Formula & Space group & Method & Enthalpy of formation [eV atom⁻¹] \\
\hline
CuO$_8$PbV$_2$ & C2/m & r2SCAN+U & -1.74 \\
Cu6Sn2SiS9 & C2 & r2SCAN+rVV10 & -0.47 \\
O$_8$RhSi$_7$Sr$_{24}$ & Pm & r2SCAN+rVV10 & -1.48 \\
BaBeH2F2 & Pnma & r2SCAN & -2.20 \\
InPdSb & P4$_2$/mmc & r2SCAN & -0.40 \\
Po$_3$Sb$_2$ & R$\bar{3}$m & r2SCAN+D4 & -0.04 \\
CIn$_2$Nb$_2$ & P6$_3$/mmc & r2SCAN & -0.42 \\
BiMo$_2$O$_{11}$Ta & R3 & r2SCAN+rVV10 & -1.99 \\
B$_{24}$KSc$_{15}$ & P$\bar{6}$2m & r2SCAN+rVV10 & -0.75 \\
Au$_3$LaO$_6$ & P$\bar{3}$m1 & r2SCAN & -1.13 \\
CN$_2$TaTi$_2$ & P4/nmm & r2SCAN & -1.49 \\
CoTe$_3$ & Im$\bar{3}$ & r2SCAN & 0.00 \\
Al$_2$NaNd$_3$O$_8$ & Amm2 & r2SCAN & -3.35 \\
Hf$_3$NRe$_3$ & Fd$\bar{3}$m & r2SCAN & -0.86 \\
N$_2$NaNb & P2$_1$/c & r2SCAN & -1.00 \\
InTa$_4$Te$_8$ & R3m & r2SCAN & -0.42 \\